orthorhombic YCuOS (Pmm2) (under 15 GPa pressure) was studied in GGA-PBEsol (remark: doubtful), where its min. Cu–1NN distance equals 2.007 Å. monoclinic CuCo2AlO4 (C2/m) (under 6 GPa pressure) was studied in GGA-PBE (remark: doubtful), where its min. Cu–1NN distance equals 1.899 Å and its longest center-to-vertex distance in the Cu coordination polyhedron equals 1.899 Å. Within r2SCAN meta-GGA, orthorhombic Ag3Cu2NiSn2 (Pmm2) (under biaxial strain of -1.5% in the (001) plane) (remark: doubtful) is found to have a min. Cu–1NN distance of 2.637 Å and a longest center-to-vertex distance in the Cu coordination polyhedron of 3.118 Å. Within GGA-PBEsol, MnCuB8 (C2/m) is found to have a min. Cu–1NN distance of 2.034 Å and a longest center-to-vertex distance in the Cu coordination polyhedron of 2.342 Å.